When ordered Ba0.75Sr0.25 (space group No. 194) is calculated with r2SCAN, the V/N is 64.2 Å³ per atom.
We ran DD-RSH-CAM with spin-orbit coupling on KTl2GaF6 (space group Fm-3m) and found that its computed bandgap energy is 7.61 eV.
We ran r²SCAN+rVV10 on LaGa2I5 (space group P21/m) (remark: or more) and found that its m*e along the heaviest axis is 50 m0 and its highest hole effective mass in any crystal direction is 50 m0.
When KBe2H2F3 (space group P31m) is calculated with r²SCAN+rVV10, the net magnetic moment μ is 0.00 μB per atom.
We ran r²SCAN, from the optical spectrum on Li7Mg4Cu7Sb2 (space group No. 164) and found that its intraband plasma energy ħω_p is 4.01 eV.
We ran r²SCAN+rVV10 on Hg3AsSe4I (space group P63mc) and found that its electron effective mass m* is 0.25 m0.
When half-Heusler ZrPdSn is calculated with r2SCAN, the ρ is 8.18 g/cc and the E_coh per atom is 5.21 eV atom⁻¹. In the lab, it shows a density of 8.32 g/cm³ (AgAsMg type, powder, X-ray density).
We ran r2SCAN on Ta6NbGe (space group No. 25) and found that its Fermi velocity vF is 2.58 10⁵ m/s.